Within DFT (PBEsol), IrO₄Rh [Cmmm] (ε_[001] = -0.8%, uniaxial) is found to have a cell volume per atom of 10 Å³ per atom.
Within MACE-MPA-0 (machine-learned potential), Zn3SSe2 [I-4m2] is found to have a cell volume per atom of 23 Å³ per atom.